In3Ga5P2As6 in R3m / r²SCAN+D4 / cell volume per atom 24 Å3/atom
HfTiMoZn in P4mm, No. 99 / hybrid DFT (HSE06) / cell volume per atom 17 Å3/atom
Sc3GaN4 in C2/m, No. 12 / PET-MAD-S 1.6 (machine-learned potential) / cell volume per atom 11 Å3/atom
SrCaTiPtO6 in I-4, No. 82 / SCAN+rVV10 / cell volume per atom 12 Å3/atom